Formula & Case & Method & Remark & Initial-state O 1s binding-energy shift (relative to its element's mean in the defect-free film) [eV] & Initial-state O 1s binding-energy shift (relative to the same atom without the defect) [eV] \\
\hline
low-density non-crystalline InGaZnO$_{4}$ (mass density 5.53 g/cm³) & O atom (of a hydroxyl; neighbours Ga at 1.84 Å (which has 5 O), Zn at 1.95 Å (4 O); H at 0.962 Å; 0.96 Å from the defect) at interstitial H (charge -1; as a hydroxyl; nearest metals Ga at 2.4 Å, Zn at 2.5 Å, Ga at 2.7 Å, In at 2.9 Å and Zn at 3.0 Å) & r2SCAN meta-GGA & not checked against measurements; a learned potential made the glass; metals trap two of the electrons, and in HSE06 such forms are almost never as stable as charge +1; includes a lasting rearrangement of the glass; without the cell's charged background, about 0.2 eV higher per unit of positive charge; with the core hole its sign may differ & 0.58 & 0.77 \\